Simulation summary

According to PBE0-D3(BJ)//ωB97X-D3(BJ), the polar dissociation of an isolated SiClI<sub>3</sub> molecule to SiClI<sub>2</sub>⁺ and I⁻ by electron impact (remark: not checked against measurements) has a minimum energy thermochemically required for the reaction at 0 K of 7.37 eV.

According to r2SCAN ΔSCF on r2SCAN+rVV10 geometries, a surface O atom (bonded to Si, and to Hf of the adsorbate; 0.2 Å below the adsorbate-free surface's top heavy atom) beside the adsorbed product of the step O-H* + HfCl4 → O-HfCl3* + HCl on dried amorphous SiO2, with strained, exposed Si and 1.4 free OH per nm² (coverage 0.69 per nm²) (remark: its lab check passed, but had no case like this; one small patch, and a learned potential made the glass; the surface is metastable, as it has a lower form; the product may have lower forms) has a binding energy E<sub>b</sub> of the oxygen 1s level with respect to the vacuum level of the surface without adsorbates (calibrated to one measured line) of 537.65 eV, an O 1s relative binding energy (substrate line set to zero) of -0.52 eV, an initial-state term of ΔE<sub>B</sub>(O 1s) relative to the substrate line of 0.07 eV and a relaxation contribution to the O 1s chemical shift with respect to the substrate peak of -0.59 eV.

According to G0W0@r2SCAN + r2SCAN relaxation energies, P incorporated on the Al sublattice in monoclinic Al<sub>3</sub>YN<sub>4</sub> (Cm) (ordered compound, not a random alloy, Wyckoff site 2a, 4 × N at d<sub>avg</sub> = 1.96 Å) (remark: a charge may not be stable; the host's gap may be too narrow; not converged with the cell's size; not checked against measurements) has an E(0/2-) - E<sub>VBM</sub> of 3.41 eV and an E(2-/3-) - E<sub>VBM</sub> of 3.68 eV.

At the r²SCAN level, an In atom (bonded to 5 O at 2.07 to 2.25 Å) in underdense amorphous InGaZnO<sub>4</sub> of density 4.75 g/cm³ (quenched sample no. 5, free of defects) (remark: such values missed their lab check, which had only other elements; a learned potential made the glass) shows a C_Q(¹¹⁵In) of 111 MHz and an electric-field-gradient (EFG) asymmetry η of 0.48.

According to r²SCAN, an O atom (bonded to 4 Zn; 3.00 Å from the defect) at an O vacancy holding one H (charge -1; as H on metal; the missing O was bonded to 1 Ga and 2 Zn; nearest metals Zn at 1.8 Å, Zn at 2.1 Å, Zn at 2.7 Å, Zn at 2.7 Å and Ga at 2.9 Å) in amorphous ternary oxide containing gallium and zinc in a mole ratio of 1 to 5 (remark: such values missed their lab check; a learned potential made the glass; metals trap two of the electrons, and in HSE06 such forms are almost never as stable as charge +1) has a ¹⁷O NMR quadrupolar coupling parameter C_Q of 1.29 MHz and an electric-field-gradient (EFG) asymmetry η of 0.64.

According to r²SCAN, Fe incorporated on the Ga sublattice in wurtzite GaN (q = +1, 4 unpaired spins) (remark: sensitive to a small gap between the defect's levels) has an on-site force constant of Fe along the softest direction of 15.9 eV/Å², a middle eigenvalue of the on-site force-constant matrix of Fe of 20.4 eV/Å² and a largest eigenvalue of the on-site force-constant matrix of Fe of 20.5 eV/Å².

According to ωB97M-V/SMD//B3LYP-D4 with no outer waters and a literature proton hydration energy, the aqueous half-reaction [Co(NH3)3(H2O)3]³⁺ + e⁻ ⇌ [Co(NH3)3(H2O)3]²⁺ (remark: this method missed its lab check; the method's mean absolute error on like measurements is 0.49 V; a species may have a lower form) has a standard potential E° vs. SHE of 1.58 V.

At the PBEsol (partly with r2SCAN force constants) + T-matrix and Boltzmann transport level, Sb at a substitutional site in cubic diamond (C) (charge state +1, free-carrier scattering neglected) (remark: the same calculation in r2SCAN missed its lab check on dopants that give free carriers; from a small supercell, whose images affect the defect strongly) shows a n<sub>defect</sub> for a 10% reduction in κ<sub>L</sub> at 300 K of 1.1e+18 cm⁻³ and a n<sub>defect</sub> for a 50% reduction in κ<sub>L</sub> at 300 K of 1.8e+19 cm⁻³.

At the transition-state theory on rev-vdW-DF2//r2SCAN+rVV10 level, the reaction MoOF4 → MoF4* + O* on clean (0001) facet of Co (0.84 nm² slab cell, gas phase at 10 Pa) (remark: this method missed its lab check on sticking probabilities; a higher saddle may lie on the way; a lower path may exist; a structure isn't fully relaxed; the adsorbed molecule has a nearly broken bond; with estimated vibrations) shows a log10[k(250 °C)/s⁻¹] for the adsorbed precursor state reacting of 5.8.

At the r2SCAN+rVV10 level, Zr(NEtMe)4 adsorbed on bare C54-TiSi2(001) (0.64 intact molecules per nm²) (remark: the thin slab distorts; the surface is metastable, as it has a lower form; a bond of the surface opens) shows a net QTAIM charge of the adsorbate of -0.33 e and a ΔWF on adsorption of -0.74 eV.

According to TASK, V_O defect in the interface region of a-HfO<sub>2</sub> on a-In<sub>2</sub>O<sub>3</sub> (in the amorphous In<sub>2</sub>O<sub>3</sub>, 6.5 Å away from interface 1) (remark: one site in one model; shallow levels aren't counted; a lower structure may be missing) has a stable charge state at the VBM of amorphous In<sub>2</sub>O<sub>3</sub> of 2 e and a stable charge state at the CBM of amorphous In<sub>2</sub>O<sub>3</sub> of 0.00 e.

At the CCSD(T)//ωB97X-D3(BJ) level, the I-loss channel forming AsI⁻ in DEA to gaseous AsI<sub>2</sub> (remark: not checked against measurements) shows a minimum energy thermochemically required for the reaction at 0 K of 0.36 eV.

At the harmonic transition-state theory on optB88-vdW//rev-vdW-DF2 level, the loss of one H atom from adsorbed Ir(CH<sub>2</sub>CHCH<sub>2</sub>)<sub>2</sub> to the Al/Ir-terminated IrAl(110) surface, leaving Ir(CH<sub>2</sub>CHCH<sub>2</sub>)(CH<sub>2</sub>CHCH)* and H* (remark: the same calculation in rev-vdW-DF2 missed its lab check on barriers) shows a log10 of the backward rate constant in site⁻¹ s⁻¹ at 300 °C and unit coverages of 2.8.

According to RPBE//rev-vdW-DF2, the loss of one Cl atom from adsorbed AlClI<sub>2</sub> to the Al/Ni-terminated NiAl(110) surface, leaving AlI<sub>2</sub>* and Cl* (remark: a pose with a barely broken bond is lower) has a barrier height from the adsorbed reactant to the transition state of 0.41 eV.

At the CCSD(T)//ωB97X-D3(BJ) level, the gas-phase dissociative ionization e⁻ + MgCpBr → MgBr + Cp⁺ + 2 e⁻ (remark: not checked against measurements) shows a minimum energy thermochemically required for the reaction at 0 K of 12.05 eV.

According to r2SCAN+rVV10, a freestanding Hf<sub>0.5</sub>Zr<sub>0.5</sub>O<sub>2</sub> membrane with (-111) faces and 4 cation layers, derived from the monoclinic P21/c polymorph (bare, with alternating planes of hafnium and zirconium) (remark: not checked against measurements) has a ⟨d<sub>bond</sub>⟩ in cation layer 1 from the surface (both faces averaged) of 2.115 angstrom and a ⟨d<sub>bond</sub>⟩ in cation layer 2 from the surface (both faces averaged) of 2.133 angstrom.

According to HSE06 on r2SCAN geometries, an In atom (bonded to 6 O; to 5 O without the defect; 2.63 Å from the defect) at interstitial H (charge -1; as a hydroxyl; nearest metals Zn at 2.3 Å, Zn at 2.4 Å, Ga at 2.5 Å, Ga at 2.6 Å and In at 2.6 Å) in amorphous In-Ga-Zn oxide (In:Ga:Zn = 3:1:1) (remark: such values missed their lab check, which had only other elements; a learned potential made the glass; it may ionize in a larger cell; metals trap two of the electrons, and in HSE06 such forms are almost never as stable as charge +1) has a C_Q(¹¹⁵In) of 186 MHz.

According to r2SCAN-D4/SMD//B3LYP-D4, the aqueous cleavage of the Si-Cl bond of Si(OSiH3)(OH)2-Cl (a cluster model of SiO2 with leftover Cl) by water (microsolvated by 3 additional waters, in pure water, direct adduct-free channel) (remark: this method missed its lab check) has a Gibbs free energy of activation ΔG‡ at 25 °C for the greatest climb from the reactants or any previously reached minimum of 39.5 kJ mol⁻¹ and a decadic logarithm of the Eyring–Polanyi rate per bond in s⁻¹ at 25 °C in neat water of 5.9.

At the scalar-relativistic ωB97M-V level, an isolated pair of neutral Se and W atoms (lowest electronic state found, relative to the separate atoms) (remark: not checked against measurements; lacks spin-orbit coupling, which matters here) shows an interaction energy ΔE<sub>int</sub> at 1 Å of 195.4 eV, an interaction energy ΔE<sub>int</sub> at 1.1 Å of 124.5 eV, an interaction energy ΔE<sub>int</sub> at 1.2 Å of 80.51 eV, an interaction energy ΔE<sub>int</sub> at 1.3 Å of 51.11 eV, an interaction energy ΔE<sub>int</sub> at 1.4 Å of 31.09 eV and an interaction energy ΔE<sub>int</sub> at 1.5 Å of 17.96 eV.

According to PBEsol ΔSCF on r2SCAN+rVV10 geometries, a C atom (bonded to H, O and 2 C) of intact adsorbed AlMe2(OiPr) on uncovered (0001) face of ruthenium (adsorbed at a surface density of 0.99 × 10¹⁴ per cm²) (remark: not checked against measurements; at best metastable, as a reacted form is lower) has a core-level C 1s binding-energy shift (relative to C bonded to H, O and 2 C in gaseous AlMe2(OiPr), after adding the adsorbate-free surface's work function) of -0.71 eV.

According to ωB97M-V/SMD//B3LYP-D4, the first transition state in the aqueous cleavage of the Ga-N bond of [Ga(OH)3-NH2]⁻ (a cluster model of GaN in an alkali) by H2O2 (keeping its O-O bond) (3 further explicit waters, etchant at 1 mol/L, a path on which the metal first binds the new group; at this point: Ga-O forms) has a bond order (Wiberg) of the Ga–N linkage to the departing fragment of 0.44, a net atomic charge of the gallium centre from intrinsic atomic orbitals of 1.31 e, an IAO partial charge of the leaving nitrogen atom of -0.78 e and a Wiberg bond index of the forming Ga–O bond of 0.10.

At the transition-state theory on HSE06-D3(BJ)//r2SCAN+rVV10 with a CCSD(T) cluster correction level, the etch step (*Si)(*SiH)2SiH + HF(g) + H2O(g) → (*Si)(*SiH)SiHF + *SiH2 + H2O(g) (HF breaking the Si-Si chain bond, with H2O as the proton's relay) on H/Si(110) at a coverage of one H on every top-layer Si atom (1.25 nm² supercell) (remark: r2SCAN+rVV10 missed its lab check on barriers; a lower path may exist) shows a log10(k/s⁻¹) for barrier crossing from the adsorbed state at 25 °C of -29.2, a log10(k/s⁻¹) for barrier crossing from the adsorbed state at 250 °C of -12.3 and a log10(k/s⁻¹) for barrier crossing from the adsorbed state at 600 °C of -3.3.

According to PBE0-D3(BJ)/SMD//B3LYP-D4, the aqueous cleavage of the Si-Si bond of SiH2(OH)-SiH2CH3 (a cluster model of carbon-doped silicon) by water (3 further explicit waters, in pure water, direct path with no adduct) (remark: this method missed its lab check) has a free energy of the pre-reaction complex with respect to the isolated reactants at 25 °C of 10.1 kJ mol⁻¹, a free-energy barrier from the separated reactants for Si–O bond formation and Si–Si bond cleavage with 4 hydrogen transfers at 25 °C of 130.0 kJ mol⁻¹ and a relative free energy of the product complex (PC) at 25 °C, with the sum of the isolated reactants set to zero of -72.5 kJ mol⁻¹.

According to HSE06, Ta incorporated on the Ge sublattice in argutite (GeO<sub>2</sub>) (remark: a further charge may be stable; this method missed its lab check) has a most positive stable charge state of 1 e and a lowest stable charge state of 0.00 e.